Simulation summary

[r²SCAN] rhombohedral Pt6TeSe5 in R32: density of states within about 0.4 eV of the Fermi level = 0.545 states/eV per atom
[HSE06] monoclinic Al2InNiRh2Hf3 in Cm, neutral antisite Hf on the Al sublattice, periodic cell with 27 atoms: density of states within about 0.4 eV of the Fermi level = 0.298 states/eV per atom
[r2SCAN+D3(BJ)] trigonal MoWTa2Se8 in P3m1, Nb incorporated on the Ta sublattice (site 2 of 2), sublattice concentration 1/6: density of states within about 0.4 eV of the Fermi level = 0.362 states/eV per atom
[r2SCAN+rVV10] Fe11Si5 in Pm-3m: density of states within about 0.4 eV of the Fermi level = 0.713 states/eV per atom, spin polarisation near the Fermi level = -8.97 %, largest spin moment on one atom = 2.825 μB
[HISS] Y4GeBi2Te in P2/m, neutral Bi vacancy (site 1 of 2), 32-atom cell: density of states within about 0.4 eV of the Fermi level = 0.167 states/eV per atom
[PBEsol] rhombohedral GeSi11C2 in R3m: density of states within about 0.4 eV of the Fermi level = 0.131 states/eV per atom
[HSE06] trigonal W3V2CN4 in P3m1: density of states within about 0.4 eV of the Fermi level = 0.324 states/eV per atom
[PBEsol] monoclinic Ga3InN2As2 in Pm, neutral antisite In on the As sublattice (next to 3 Ga and 1 In), periodic cell with 32 atoms: density of states within about 0.4 eV of the Fermi level = 0.168 states/eV per atom
[r²SCAN] Ti5Mo3Al4N4 in P3m1, Cd substituting for Al (site 1 of 4), 25% Cd: density of states within about 0.4 eV of the Fermi level = 0.572 states/eV per atom
[HSEsol] tetragonal AlZrSr2O6 in I4/mmm, N incorporated on the O sublattice, sublattice concentration 1/18: density of states within about 0.4 eV of the Fermi level = 0.135 states/eV per atom
[rVV10] monoclinic W3TaS7Se in Cm: density of states within about 0.4 eV of the Fermi level = 0.291 states/eV per atom
[PBEsol] rhombohedral Rh3Ca2As in R-3m, neutral vacancy on the As sublattice, periodic cell with 24 atoms: density of states within about 0.4 eV of the Fermi level = 0.611 states/eV per atom
[r²SCAN] trigonal Sc2Se in P-3m1: density of states within about 0.4 eV of the Fermi level = 1.076 states/eV per atom
[r²SCAN] trigonal WNb3CN3 in P3m1, B incorporated on the N sublattice (site 1 of 3), sublattice concentration 1/12: density of states within about 0.4 eV of the Fermi level = 0.235 states/eV per atom
[PBEsol] monoclinic Co8NbTi3 in Cm, neutral vacancy on the Ti sublattice (next to 12 Co, 3 Nb and 1 Ti), periodic cell with 36 atoms: density of states within about 0.4 eV of the Fermi level = 1.384 states/eV per atom
[HSE06] trigonal InPd3Hf2 in P-3m1: density of states within about 0.4 eV of the Fermi level = 0.466 states/eV per atom
[r2SCAN-L] tetragonal Pd4RhTi5 in P4/mmm, W incorporated on the Ti sublattice (site 3 of 3), sublattice concentration 1/20: density of states within about 0.4 eV of the Fermi level = 1.163 states/eV per atom
[HSE06] orthorhombic Ti5NbSi6 in Immm: density of states within about 0.4 eV of the Fermi level = 0.416 states/eV per atom
[r2SCAN+D3(BJ)] rhombohedral WTa3O6 in R3, Nb incorporated on the Ta sublattice (site 3 of 3), sublattice concentration 1/12 (remark: doubtful: the cells may differ in a second way, such as a distortion that only some of them made, so their differences needn't come from the stated change): density of states within about 0.4 eV of the Fermi level = 0.280 states/eV per atom
[r2SCAN+SOC] tetragonal PtRh4Mg5 in P4/mmm, Pd incorporated on the Pt sublattice, sublattice concentration 1/4: density of states within about 0.4 eV of the Fermi level = 0.515 states/eV per atom
[r2SCAN+rVV10+SOC] orthorhombic Al3Cu2NiScY2 in Amm2: density of states within about 0.4 eV of the Fermi level = 0.674 states/eV per atom
[r²SCAN] tetragonal Ni2VTiGe4 in I4/mmm: density of states within about 0.4 eV of the Fermi level = 0.649 states/eV per atom
[HSE06] Sc4Sb2AsTe in P2/m, Ge substituting for As, 1 in 4: density of states within about 0.4 eV of the Fermi level = 0.233 states/eV per atom
[PBEsol] fluorite-type In2Pt, Sn incorporated on the Pt sublattice, 25% Sn doping: density of states within about 0.4 eV of the Fermi level = 0.319 states/eV per atom